Simulation summary

With BEEF-vdW, we obtain for Ag substituting for Cu in V2CuAl (P4/mmm) (1 in 8) an energy of substitution of 0.93 eV.
With r2SCAN+rVV10, we obtain for P substituting for Se (next to 3 Cd and 1 Zn) in Cd3Zn5S5Se3 (Pm) (1 in 6) an energy of substitution of 1.97 eV.
Calculations on substitutional tin on the germanium site in PdNiGe (P4/nmm) (1 in 8) with SevenNet-l3i5 (machine-learned potential) yield an energy of substitution of 0.39 eV.
Calculations on substitutional antimony on the bismuth site in NiBiTe (P3m1) (1 in 9) with r²SCAN yield an energy of substitution of -0.08 eV.